Simulation summary

When Ru on Ti's site in amorphous TiN (mean over sites) is calculated with RPBE on r²SCAN geometries (remark: not checked against measurements; a learned potential made the glass), the substitution energy with bulk Ru and bulk Ti as reference states is 2.66 eV. We ran DFT (r2SCAN) on diffusion of interstitial hydrogen in RhSi (No. 62) (remark: not checked against measurements) and found that its classical migration barrier in the [010] direction (no zero-point correction) is 0.43 eV and its migration energy Em along [010] including zero-point energy is 0.43 eV.